Calculated properties

[DFT-r2SCAN] monoclinic CuMg₉O₁₀ (C2/m): DOS effective mass m_d* of the conduction band = 12 m_e, conduction-band effective DOS at 300 K = 1.1e+21 per cm³, energy difference from the first conduction band to the next with the same spin = 3.05 eV, hole mass = 8.4 m_e, valence-band density-of-states effective mass = 8.6 m_e, N_V (300 K) = 6.3e+20 per cm³
[DFT-r2SCAN] monoclinic KTi(CO₃)(PO₄) (P2₁): DOS effective mass m_d* of the conduction band = 20 m_e, conduction-band effective DOS at 300 K = 2.3e+21 per cm³, ΔE to next CB = 0.00 eV, valence-band density-of-states effective mass = 33 m_e, N_V (300 K) = 4.8e+21 per cm³, energy separation between the two highest valence bands = 0.00 eV
[DFT-r2SCAN] orthorhombic Sr₂Ga₂F₁₀·H₂O (Cmce): DOS effective mass m_d* of the conduction band = 0.59 m_e, conduction-band effective DOS at 300 K = 1.1e+19 per cm³, ΔE to next CB = 0.89 eV, hole mass = 12 m_e, valence-band density-of-states effective mass = 7.0 m_e, N_V (300 K) = 4.7e+20 per cm³
[r²SCAN+U+rVV10] monoclinic Na₂Mn₂Cl₇ (C2/m): DOS effective mass m_d* of the conduction band = 6.0 m_e, conduction-band effective DOS at 300 K = 3.7e+20 per cm³, energy difference from the first conduction band to the next with the same spin = 3.17 eV, hole mass = 3.2 m_e, valence-band density-of-states effective mass = 5.2 m_e, N_V (300 K) = 3e+20 per cm³